Calculated properties

Within HISS, a Co_i center in alpha-Al2O3 (total magnetic moment 0 μB for q = -1 and 1 μB for q = -2) (remark: a lower electronic state was found; such values missed their lab check) is found to have a lattice relaxation energy in charge state -1, starting from the relaxed structure of charge state -2 of 3.22 eV.
Within DD-r²SCAN, interstitial Ir in alpha-quartz SiO2 [P3221] (net spin 0 μB at charge -1 and 1 μB at charge -2, in a metastable form at charge -1) (remark: such values missed their lab check) is found to have a lattice relaxation energy in charge state -1, starting from the relaxed structure of charge state -2 of 1.47 eV, a HR factor, q = -1, starting at the q = -2 geometry of 59, a ħΩ (charge -1, -1/-2 configuration coordinate) of 20 meV, a lattice relaxation energy in charge state -2, starting from the relaxed structure of charge state -1 of 1.73 eV, a HR factor, q = -2, starting at the q = -1 geometry of 70 and a ħΩ (charge -2, -1/-2 configuration coordinate) of 21 meV.
Within HISS, Fe on Hf's site in monoclinic HfO2 [P21/c] (net spin 5 μB at charge +1 and 4 μB at charge 0) (remark: the spin is unsure; a lower electronic state was found; such values missed their lab check) is found to have a lattice relaxation energy in charge state +1, starting from the relaxed structure of charge state 0 of 1.41 eV, a HR factor, q = +1, starting at the q = 0 geometry of 43, a ħΩ (charge +1, +1/0 configuration coordinate) of 28 meV, a lattice relaxation energy in charge state 0, starting from the relaxed structure of charge state +1 of 1.45 eV, a HR factor, q = 0, starting at the q = +1 geometry of 44 and a ħΩ (charge 0, +1/0 configuration coordinate) of 29 meV.
The (Se_Si–Se_Si) defect complex in Si (total magnetic moment 1 μB for q = +1 and 0 μB for q = 0) was studied in HISS (remark: depends on the cell's size; such values missed their lab check), where its lattice relaxation energy in charge state +1, starting from the relaxed structure of charge state 0 equals 0.01 eV, its HR factor, q = +1, starting at the q = 0 geometry equals 0.58, its ħΩ (charge +1, +1/0 configuration coordinate) equals 25 meV, its lattice relaxation energy in charge state 0, starting from the relaxed structure of charge state +1 equals 0.01 eV, its HR factor, q = 0, starting at the q = +1 geometry equals 0.56 and its ħΩ (charge 0, +1/0 configuration coordinate) equals 25 meV.
Within HISS, the (Be_Al–V_Al) defect complex in AlN (total magnetization (μB): 1 for q = +1, 0 for q = 0, metastable minimum for q = 0) (remark: the same atoms are lower as another defect; such values missed their lab check) is found to have a lattice relaxation energy in charge state +1, starting from the relaxed structure of charge state 0 of 0.89 eV, a HR factor, q = +1, starting at the q = 0 geometry of 13, a ħΩ (charge +1, +1/0 configuration coordinate) of 60 meV, a lattice relaxation energy in charge state 0, starting from the relaxed structure of charge state +1 of 0.93 eV, a HR factor, q = 0, starting at the q = +1 geometry of 13 and a ħΩ (charge 0, +1/0 configuration coordinate) of 64 meV.
Within r²SCAN, interstitial F in monoclinic ZrO2 [P21/c] (net spin 2 μB at charge +1 and 1 μB at charge 0, in a metastable form at charge 0) (remark: the same atoms are lower as another defect; from an extrapolated curve; such values missed their lab check) is found to have a lattice relaxation energy in charge state +1, starting from the relaxed structure of charge state 0 of 1.01 eV and a HR factor, q = +1, starting at the q = 0 geometry of 29.
Within DD-r²SCAN, the (Sn_Ga–H_i) defect complex in InGaZnO4 [P2/m, no. 10] (cation-ordered structure, total magnetic moment 1 μB for q = +1 and 0 μB for q = 0, metastable configuration at q = 0) (remark: one charge is never the lowest (negative U); the pair isn't bound at some charges; from an extrapolated curve; such values missed their lab check) is found to have a lattice relaxation energy in charge state 0, starting from the relaxed structure of charge state +1 of 1.26 eV.
A P_Si center in β-Si3N4 (total magnetic moment 0 μB for q = -1 and 1 μB for q = -2) was studied in r²SCAN (remark: it has rearranged away from the named sites; one charge is never the lowest (negative U); such values missed their lab check), where its lattice relaxation energy in charge state -1, starting from the relaxed structure of charge state -2 equals 1.97 eV, its HR factor, q = -1, starting at the q = -2 geometry equals 28, its ħΩ (charge -1, -1/-2 configuration coordinate) equals 67 meV, its ħΩ (charge -2, -1/-2 configuration coordinate) equals 38 meV and its full width at half maximum of the emission band at 0 K for hole capture at charge -2 equals 0.64 eV.
Within DD-r²SCAN, a F_C center in 4H-SiC (at the k site of the C sublattice, magnetization 0 μB (charge state +3) and 1 μB (charge state +2), metastable geometry in charge state +3) (remark: one charge is never the lowest (negative U); such values missed their lab check) is found to have a lattice relaxation energy in charge state +3, starting from the relaxed structure of charge state +2 of 0.82 eV, a HR factor, q = +3, starting at the q = +2 geometry of 24, a ħΩ (charge +3, +3/+2 configuration coordinate) of 31 meV, a lattice relaxation energy in charge state +2, starting from the relaxed structure of charge state +3 of 0.43 eV, a HR factor, q = +2, starting at the q = +3 geometry of 11 and a ħΩ (charge +2, +3/+2 configuration coordinate) of 33 meV.
A Ti_Ga center in GaAs (total magnetic moment 0 μB for q = +1 and 1 μB for q = 0) was studied in HISS (remark: such values missed their lab check), where its lattice relaxation energy in charge state +1, starting from the relaxed structure of charge state 0 equals 0.16 eV, its HR factor, q = +1, starting at the q = 0 geometry equals 7.0, its ħΩ (charge +1, +1/0 configuration coordinate) equals 22 meV, its lattice relaxation energy in charge state 0, starting from the relaxed structure of charge state +1 equals 0.16 eV, its HR factor, q = 0, starting at the q = +1 geometry equals 7.1 and its ħΩ (charge 0, +1/0 configuration coordinate) equals 22 meV.
Within HISS, N on Ga's site in wurtzite GaN [P63mc] (net spin 0 μB at charge 0 and 1 μB at charge -1, in a metastable form at charge 0) (remark: such values missed their lab check) is found to have a lattice relaxation energy in charge state 0, starting from the relaxed structure of charge state -1 of 0.99 eV, a HR factor, q = 0, starting at the q = -1 geometry of 24, a ħΩ (charge 0, 0/-1 configuration coordinate) of 37 meV, a lattice relaxation energy in charge state -1, starting from the relaxed structure of charge state 0 of 0.79 eV, a HR factor, q = -1, starting at the q = 0 geometry of 22 and a ħΩ (charge -1, 0/-1 configuration coordinate) of 31 meV.
Within r²SCAN, a vacancy of O in Si2N2O [Cmc21] (net spin 1 μB at charge +1 and 0 μB at charge 0) (remark: one charge is never the lowest (negative U); from an extrapolated curve; such values missed their lab check) is found to have a lattice relaxation energy in charge state +1, starting from the relaxed structure of charge state 0 of 1.05 eV and a HR factor, q = +1, starting at the q = 0 geometry of 27.
Within HISS, a V_O center in beta-Ga2O3 [C2/m, no. 12] (oxygen site having 3 gallium neighbours, mean distance 1.91 Å, excess of spin-up over spin-down worth 0 μB at charge +2 and 1 μB at charge +1, charge +2 relaxed to a metastable form) (remark: one charge is never the lowest (negative U); such values missed their lab check) is found to have a lattice relaxation energy in charge state +2, starting from the relaxed structure of charge state +1 of 1.97 eV.